DFT results

formula; symmetry; functional; formation enthalpy [eV per atom]
monoclinic Ga8C; P21/c; DFT-r2SCAN; 0.1
monoclinic CuAu5Se3; P21/m; r²SCAN+rVV10; 0.0
tetragonal Sc2Si; P4/mbm; DFT-r2SCAN; -0.4
monoclinic Tl4BaCu3O6; C2/m; r²SCAN+U+rVV10; -0.9
orthorhombic AgAu2O4; Cmmm; DFT-r2SCAN; -0.1
monoclinic La2TiWS6; P21/m; r²SCAN+rVV10; -1.8
orthorhombic SrMnWO6; Pmmm; r²SCAN+U; -2.3
CsZr3F13; P-3m1; DFT-r2SCAN; -3.9